Calculated properties

When an O atom (bonded to 1 Ga and 2 Zn; 3.37 Å from the defect) at an O vacancy (charge +2; the missing O was bonded to 2 In, 1 Ga and 1 Zn; nearest metals In at 2.4 Å, In at 2.5 Å, Ga at 2.6 Å, Zn at 2.9 Å and Zn at 3.0 Å) in In-Ga-Zn oxide (amorphous, 3:2:1 metal atomic ratio) is calculated with LAK on r2SCAN geometries (remark: such values missed their lab check; a learned potential made the glass), the quadrupole coupling C_Q of ¹⁷O is 4.70 MHz.